DFT results

Compound & Functional & Remark & Result \\
\hline
glassy Si$_{0.06}$Se$_{0.94}$ & DFT-r2SCAN & a learned potential made the glass & ε$_s$ 7.95 \\
amorphous Zn64W20Si16 oxide & DFT-r2SCAN & a learned potential made the glass & ε$_s$ 10.7 \\
glassy silicon boron oxynitride (B/(Si+B) = 0.33, N/(N+O) = 0.58) & r2SCAN with HSE06's shift & a learned potential made the glass & computed Tauc band gap 4.73 eV; index of refraction (n) for 633 nm light 1.808 \\
amorphous Si40Y28Al22B10 oxynitride with 15% N & r2SCAN with HSE06's shift & a learned potential made the glass & computed Tauc band gap 5.36 eV; index of refraction (n) for 633 nm light 1.759 \\